DFT results

crystal & symmetry & functional & result \\
\hline
AlFeO₅P & P2₁/c & r2SCAN+U & field gradient Vzz (Fe) 14.9 ×10²¹ V/m²; field gradient's asymmetry (Fe) 0.37; field gradient Vzz (Al) 1.27 ×10²¹ V/m²; field gradient's asymmetry (Al) 0.49; quadrupole coupling size (Al) 4.52 MHz; highest NQR line (Al) 1.30 MHz \\
lanthanum manganese nickel silicide La₂MnNiSi₄ & Amm2 & r2SCAN & field gradient Vzz (Mn) -1.02 ×10²¹ V/m²; field gradient's asymmetry (Mn) 0.42; quadrupole coupling size (Mn) 8.13 MHz; highest NQR line (Mn) 2.36 MHz; field gradient Vzz (Ni) -0.19 ×10²¹ V/m²; field gradient's asymmetry (Ni) 0.92 \\
nickel selenate & Pmn2₁ & r2SCAN+U & field gradient Vzz (Ni) 1.82 ×10²¹ V/m²; field gradient's asymmetry (Ni) 0.16; quadrupole coupling size (Ni) 7.13 MHz; highest NQR line (Ni) 3.58 MHz; field gradient Vzz (Se) -5.59 ×10²¹ V/m²; field gradient's asymmetry (Se) 0.11 \\
yttrium palladium bismuthide & P6₃mc & r2SCAN & field gradient Vzz (Y) 1.90 ×10²¹ V/m²; field gradient's asymmetry (Y) 0.00; field gradient Vzz (Pd) -1.96 ×10²¹ V/m²; field gradient's asymmetry (Pd) 0.00; quadrupole coupling size (Pd) 31.3 MHz; highest NQR line (Pd) 9.39 MHz \\